With r2SCAN meta-GGA, we obtain for alpha-MoSi2 (biaxially strained by +0.75% in the (110) plane) a density of states within about 0.2 eV of the Fermi level of 0.074 states/eV per atom.

With DFT (PBEsol), we obtain for Co2InSb (#12) (biaxially strained by -1.5% in the (100) plane) a density of states within about 0.2 eV of the Fermi level of 0.783 states/eV per atom, an energy relative to the unstrained cell of 5.700 meV/atom and a mean in-plane stress, positive in tension of -3.774 GPa.

Calculations on NiCu3Al4 (#123) with DFT (PBE) yield a density of states within about 0.2 eV of the Fermi level of 0.228 states/eV per atom.

Calculations on AgGaSSe (#156) with optB88-vdW yield a density of states within about 0.2 eV of the Fermi level of 0.400 states/eV per atom.

Calculations on In2TeSe (#123) with DFT-LDA (remark: doubtful) yield a density of states within about 0.2 eV of the Fermi level of 0.557 states/eV per atom and a mean Fermi velocity of 6.128 10⁵ m/s.

With DFT (PBE), we obtain for CoIrSi4 (#123) (at the lattice parameters of CoNiSi4) a density of states within about 0.2 eV of the Fermi level of 0.310 states/eV per atom.

With DFT (PBEsol), we obtain for Pd2AuIn2 (#156) a density of states within about 0.2 eV of the Fermi level of 0.391 states/eV per atom.

With DFT-LDA, we obtain for an atomically thin sheet of FeCoO4 a density of states within about 0.2 eV of the Fermi level of 0.660 states/eV per atom and a largest spin moment on one atom of 1.732 μB.

Calculations on Ni2CuAl3 (#99) (ε_[001] = +1.6%, uniaxial) with PW91 yield a density of states within about 0.2 eV of the Fermi level of 0.350 states/eV per atom, an energy relative to the unstrained cell of 1.260 meV/atom and a uniaxial stress, positive in tension of 1.956 GPa.

With DFT (PBEsol), we obtain for an atomically thin sheet of HfSeTe a density of states within about 0.2 eV of the Fermi level of 0.178 states/eV per atom.

Calculations on NbMn (#65) with DFT (PBE) yield a density of states within about 0.2 eV of the Fermi level of 1.094 states/eV per atom, a mean Fermi velocity of 3.937 10⁵ m/s, a spin polarisation near the Fermi level of 35.63 % and a largest spin moment on one atom of 0.775 μB.

With r2SCAN meta-GGA, we obtain for Pb2NbTiO6 (P4/mmm) (+2% uniaxial strain along [110]) a density of states within about 0.2 eV of the Fermi level of 0.239 states/eV per atom, a spin polarisation near the Fermi level of 25.17 % and a largest spin moment on one atom of 0.400 μB.

With DFT (PBEsol), we obtain for WMoN2 (#164) (sheared by +0.75% between the [1-100] and [0001] axes) a density of states within about 0.2 eV of the Fermi level of 0.430 states/eV per atom, a mean Fermi velocity of 7.467 10⁵ m/s, an energy relative to the unstrained cell of 0.520 meV/atom and a shear stress of 2.253 GPa.

With r2SCAN meta-GGA, we obtain for FeMoAs2 (#31) a density of states within about 0.2 eV of the Fermi level of 0.462 states/eV per atom, a spin polarisation near the Fermi level of -24.14 % and a largest spin moment on one atom of 2.419 μB.

Calculations on Fe3Ni2 (I4/mmm) with DFT (PBE) yield a density of states within about 0.2 eV of the Fermi level of 1.407 states/eV per atom, a spin polarisation near the Fermi level of -77.93 % and a largest spin moment on one atom of 2.825 μB. As measured, Fe0.6Ni0.4 (alloy, Fm-3m) has an ordered moment of 2.44 μB (polycrystal, for Fe, 298 K, disordered, neutron scattering).

Calculations on Pd (ε_[111] = +0.5%, uniaxial) with DFT (PBEsol) yield a density of states within about 0.2 eV of the Fermi level of 2.143 states/eV per atom, a mean Fermi velocity of 2.949 10⁵ m/s, an energy relative to the unstrained cell of 0.187 meV/atom and a uniaxial stress, positive in tension of 1.008 GPa.